Calculated properties

Y4Al2O9 [P21/c] / an estimate of Ce³⁺'s light (r2SCAN+U ΔSCF and a learned potential's force constants, scaled to measurement) / predicted energy of the 5d–4f luminescence of Ce³⁺: 2.96 eV
GeSi2C3 [Cmc21], hydrogen in an interstitial position (H_i) / r2SCAN, against HSE06's band edges / E_C − E_D: 1.51 eV / acceptor ionisation energy (E_A − E_V): 1.73 eV / deepest defect transition level, from the nearer of the VBM and CBM: 1.51 eV / formation energy of H_i⁺ at the VBM: 1.48 eV
Hf4TiC5 [I4/m] / DFT-r2SCAN / compression modulus: 246 GPa
Zr2Nb2C3As [P63/mmc] / DFT-r2SCAN / formation energy: -0.87 eV/atom
ScAu2Zn [Fm-3m] / DFT-r2SCAN / formation energy: -0.64 eV/atom
RbTlCuNbOTe3 [P21/c] / DFT-HSE06 / theoretical VBM–CBM gap: 1.86 eV
ScFeSi [Pnma], ISPIN = 1 / DFT-r2SCAN / V/N: 14.5 Å3/atom
CuTiSe2 [R3m] / DFT-r2SCAN / V/N: 19.5 Å3/atom
Cu(NO3)2 [Pbca] / r2SCAN+U (remark: the magnetic order is undecided) / max. atomic moment: 0.71 μ_B / magnetisation μ_0M: 0.00 T / energy advantage of parallel spin alignment over the best alternative arrangement: 0.0 meV per magnetic atom
IrPb [P63/mmc] / DFT-r2SCAN / formation energy: 0.20 eV/atom
NbPdAs8 [P-31c] / r2SCAN+rVV10 / formation energy: -0.24 eV/atom
Cu4Sn3Sb [P63/mmc] / r2SCAN+rVV10 / G: 39 GPa / Young's modulus of elasticity: 103 GPa
Na2SnO3 [C2/c] / DFT-r2SCAN / compression modulus: 94 GPa
WO(P2O7) [C2/m] / r2SCAN+rVV10 / net magnetization: 0.00 Bohr magnetons per atom
CsZr12Bi8N8 [R-3m] / DFT-r2SCAN / compression modulus: 43 GPa
TiV4MoO9 [P-3] / DFT-HSE06 / max. atomic moment: 1.76 μ_B / magnetisation μ_0M: 0.00 T / energy advantage of parallel spin alignment over the best alternative arrangement: -145 meV per magnetic atom